| Crystal | Symmetry | Method | Remark | Harmonic average of the effective mass of holes over crystal directions [mₑ] |
|---|---|---|---|---|
| Pb3SnHf2O9 | No. 123 | AM05 | - | 1.691 |
| K2TaVO6 | P4/mmm | DFT (r2SCAN) | doubtful: the gap is so narrow that the bands may be inverted | 1.683 |